| crystal | space group | case | method | result | observed |
|---|---|---|---|---|---|
| Ag₃BiAl₄O₁₂ | No. 204 | V_O⁰ center | r2SCAN | vacancy-induced Δμ_tot 0.00 μ_B | - |
| Li12BiNb3O16 | R3m | - | r2SCAN | shear modulus G 60 GPa; Young's modulus 149 GPa | - |
| Mg₂Zn₂₂S₂₃(010) slab | No. 6 | - | r2SCAN | surface energy σ 0.52 J/m^2 | - |
| SiS₂ | No. 122 | - | r2SCAN | enthalpy of formation -0.74 eV/atom | SiS2 (Ibam): formation enthalpy = -250.6 kJ/mol (298 K) |
| NaGdZn₆Ni₁₂O₃₂ | No. 8 | - | r²SCAN+U | calculated bandgap energy 1.00 eV | - |
| MgGa2SeS3 | Pnma | - | HSE06+D3 | net magnetic moment μ 0.00 μ_B/atom | - |
| AlSiTe | No. 166 | - | derived from HSE06, and from the study of doping limits (r²SCAN+rVV10, against HSE06's band edges) | energy difference between the n-type and p-type doping limits 1.75 eV | - |
| Pb₃UO₆ | No. 15 | - | PBEsol | net magnetic moment μ 0.00 μ_B/atom | - |
| Zr5CN4 | R-3m | (01-18) surface | PBEsol | surface energy σ 2.07 J/m^2 | - |
| Ti₂WO₇ | No. 12 | - | r2SCAN | K0 152 GPa | - |
| tau-boride Ni₂₀Al₃B₆ | - | - | r2SCAN | net magnetic moment μ 0.00 μ_B/atom | - |
| BiHgO₂Cl | No. 11 | - | r²SCAN+D4 | shear modulus G 18 GPa; Young's modulus 47 GPa | - |
| α-PbO₂(110) slab | No. 60 | - | r²SCAN+rVV10 | surface energy σ 1.13 J/m^2 | - |
| Zr₂Sn | No. 62 | - | r2SCAN | K0 111 GPa | - |
| Ta₂Nb₁₁Te₂₆ | No. 15 | - | r²SCAN+D4 | V/N 29.1 Å3/atom | - |
| β-MnS | F-43m | - | r2SCAN | average surface energy γ_avg of the Wulff particle 0.65 J/m^2; largest {hkl} Wulff area fraction 100 %; flatness of the equilibrium crystal shape 1; elongation of the Wulff shape 1; sphericity of the Wulff shape 0.90; formation energy at a particle size of 5 nm -1.007 eV/atom | - |
| LiZnAsO4 | I-4 | - | NEVPT2 | Co²⁺ ⁴A_2 → ⁴T_1(F) transition energy 0.89 eV; Co²⁺ ⁴T_1(P) band position 2.51 eV | - |
| LuScPd | No. 189 | - | r2SCAN | shear modulus G 21 GPa; Young's modulus 58 GPa | - |
| MgCoSi | No. 62 | - | r2SCAN | K0 128 GPa | - |
| MoRe7Al4 | P4mm | - | r2SCAN | mass density 14.51 g/cc; E_compound − E_competing phases 70 meV/atom; cohesive energy per atom 6.30 eV/atom; electronic density of states at the Fermi level N(EF) 0.45 per eV per atom | - |
| NaY₂F₇ | No. 166 | - | r2SCAN | net magnetic moment μ 0.00 μ_B/atom | - |
| CdCl₂ | No. 136 | - | r²SCAN+rVV10 | vertical energy gap from the conduction band edge to the next band up 3.19 eV; minimum splitting between the top two valence bands near the VBM 0.00 eV; smallest principal effective mass of holes 1.20 m₀; highest hole effective mass in any crystal direction 2.84 m₀; energy separation between the VBM and the opposite-spin valence band edge 0.00 eV; energy separation between the highest and second-highest valence bands at the VBM k-point 0.25 eV | - |
| CaHg₁₀TcTe₄S₈ | No. 1 | - | HSE06 | calculated minimum direct band gap 0.51 eV | - |
| Mg2As2O7 | C2 | - | r2SCAN | net magnetic moment μ 0.00 μ_B/atom | - |
| Ac3Te2Se2 | I213 | - | r²SCAN+rVV10 | shear modulus G 21 GPa; Young's modulus 56 GPa | - |
| Th₂GeSe | No. 141 | - | r²SCAN+rVV10 | shear modulus G 46 GPa; Young's modulus 119 GPa | - |
| Ti₄Co₇Si₄ | No. 160 | - | r2SCAN | mass density 6.56 g/cc; E_compound − E_competing phases 21 meV/atom; cohesive energy per atom 5.38 eV/atom; electronic density of states at the Fermi level N(EF) 0.22 per eV per atom | - |
| tetragonal SrTiO3 | I4/mcm | Al on Ti's site | the study of a defect (r²SCAN, against HSE06's band edges) | ΔHf of the defect at EF = E_VBM + Eg/2 in its most favorable growth limit -0.23 eV | - |
| AlTiPN₄ | No. 146 | - | HSE06 | net magnetic moment μ 0.00 μ_B/atom | - |
| CsGeOF | No. 33 | - | HSE06 | net magnetic moment μ 0.00 μ_B/atom | - |
| CrCoAs | No. 189 | - | r2SCAN | net magnetic moment μ 1.42 μ_B/atom | - |
| CsZr4Si4Te4 | Cmmm | - | r²SCAN+rVV10 | mass density 5.34 g/cc; E_compound − E_competing phases -12 meV/atom; cohesive energy per atom 5.14 eV/atom; electronic density of states at the Fermi level N(EF) 0.26 per eV per atom | - |